Computed values

formula	symmetry	case	theory	remark	result	measured
lithium indium oxide LiInO2	R-3m, No. 166	-1.5% uniaxial strain along [0001]	PBE+D3(BJ)	-	atomic volume 11 A^3/atom	-
TaHfPt2Te8	P2/m	-	PET-MAD-S 1.6 (machine-learned potential)	doubtful: it relaxed to a cell whose proportions differ from the given one's by over 8%	modulus of rigidity (Hill average) 11.16 GPa; Young's modulus (Voigt–Reuss–Hill average) 29.83 GPa; Hill-averaged Poisson ratio 0.336; longitudinal wave speed cL in a polycrystal 2.313 km/s; speed of sound (shear waves, polycrystal) 1.150 km/s; ΘD (elastic) 125.0 K	-
W2SSe3	P-3m1	P-3m1 order with 5% unlike pairs	PBE+D3(BJ)	-	mass density 9.187 g/cc; mean distance to the closest neighbouring atom 2.493 Å; cell parameter a 3.245 Å; lattice constant c 25.24 Å	-
ordered CdS0.25Se0.5Te0.25	Pmm2, No. 25	+1% uniaxial strain along [010]	Stillinger-Weber (force field)	-	energy difference ΔE with respect to the unstrained lattice 0.615 meV atom⁻¹; σ (uniaxial, tension positive) 0.695 GPa	-
iridium platinum silicide IrPt3Si4	Pm, No. 6	-	DFT-LDA	-	calculated Eg 0.0 eV	-
ordered HgS0.75Se0.25	P3m1, No. 156	-	SevenNet-l3i5 (machine-learned potential)	-	bulk elastic modulus 47 GPa	-
cubic perovskite BaTiO3	-	started as Pmmm	DFT-LDA	-	formation energy -3.8 eV atom⁻¹	BaTiO3 (P4mm): formation enthalpy -3.4405 eV/atom (298 K)
ordered Sn0.2Ge0.1Si0.7	Cm, No. 8	+2% biaxial strain in the (010) plane	GGA-PBE	-	atomic volume 24 A^3/atom	-
SnGeSi	Pmm2	-1.5% uniaxial strain along [001]	SCAN	-	electronic density of states near the Fermi level (within about 0.4 eV) 0.077 states/eV per atom; energy difference ΔE with respect to the unstrained lattice 1.424 meV atom⁻¹; σ (uniaxial, tension positive) -1.217 GPa	-
ordered Zr0.2Ti0.8N	Immm, No. 71	+2% biaxial strain in the (001) plane	GGA-PBE	-	atomic volume 10 A^3/atom	-
tantalum molybdenum nitride TaMoN2	P-3m1, No. 164	-	r2SCAN meta-GGA	-	atomic volume 10 A^3/atom	-
magnesium lead tin oxide MgPbSn2O6	R3, No. 146	-	DFT-LDA	-	harmonic average of the effective mass of holes over crystal directions 1.714 m₀	-